When the complex formed by antisite arsenic on the gallium sublattice and tin on the gallium site in zinc blende gallium(III) arsenide (No. 216) (charge 0, spin 1/2, about Cs symmetry, nucleus: As with 4 Ga at 2.44 to 2.45 Å, 5.57 Å from the atom with the most spin, mean of 2 alike) is calculated with PBEsol on HSE06 geometries (remark: the isotropic part lacks core polarization; in a test radical the isotropic part was over 25% off the all-electron value), the Fermi contact hyperfine constant of ⁷⁵As is 42.3 MHz and the b(⁷⁵As) (anisotropic hf term, A∥ = a + 2b) is 3.82 MHz.